Calculations on rhombohedral Co2O6SbSc (R3) with hybrid DFT (HSE06) (remark: not the ground state) yield an orientationally averaged effective hole mass (harmonic average) of 4.224 m0 and a maximum site-projected spin moment of 2.679 μ_B. With TASK, we obtain for rhombohedral BeHgS4Zn2 (R3m) an orientationally averaged effective hole mass (harmonic average) of 0.626 m0. With r2SCAN+D3(BJ)-ATM, we obtain for rhombohedral CdGa4P4Te (R3m) an orientationally averaged effective hole mass (harmonic average) of 0.333 m0. Calculations on triclinic ordered Hf0.75Zr0.25O2 (P1) with DFT (r2SCAN) yield an orientationally averaged effective hole mass (harmonic average) of 1.922 m0, a highest zone-center phonon frequency of the computed cell of 737.4 cm⁻¹ and a ΔE_mix vs. Pca21 HfO2 and Pca21 ZrO2 of 0.214 meV/atom. Calculations on monoclinic Be2Li3NaS2Te2 (Cm) with DFT (PBEsol) (remark: doubtful) yield an orientationally averaged effective hole mass (harmonic average) of 0.691 m0. With PBEsol+D3(BJ), we obtain for trigonal BeCdSSe (P3m1) an orientationally averaged effective hole mass (harmonic average) of 0.342 m0. Calculations on YSc2In3TeS5 (Cm) with DFT (PBEsol) (remark: doubtful) yield an orientationally averaged effective hole mass (harmonic average) of 0.609 m0. Calculations on monoclinic In2S3Si2Te3 (Cm) with r2SCAN+D3(BJ) yield an orientationally averaged effective hole mass (harmonic average) of 0.560 m0, a highest zone-center phonon frequency of the computed cell of 538.7 cm⁻¹ and a ΔE_mix vs. P-31m InSiTe3 and P-31m InSiS3 of 21.80 meV/atom. With DFT (PBEsol), we obtain for tetragonal K3NbO4 (I4/mmm) (remark: doubtful) an orientationally averaged effective hole mass (harmonic average) of 0.609 m0. With BEEF-vdW, we obtain for monoclinic BrN3Sr (P21/m) (remark: doubtful) an orientationally averaged effective hole mass (harmonic average) of 1.314 m0. With MS2, we obtain for tetragonal ClLiO4 (I-42m) (remark: doubtful) an orientationally averaged effective hole mass (harmonic average) of 4.275 m0. Calculations on trigonal BBrO3Pb2 (P321) with DFT (PBEsol) yield an orientationally averaged effective hole mass (harmonic average) of 1.069 m0, a shear modulus (VRH average) of 15.18 GPa, a Young's modulus (Voigt–Reuss–Hill average) of 39.46 GPa, a second-order elastic constant C11 of 72.12 GPa, a second-order elastic constant C12 of 41.52 GPa and a second-order elastic constant C13 of 15.22 GPa.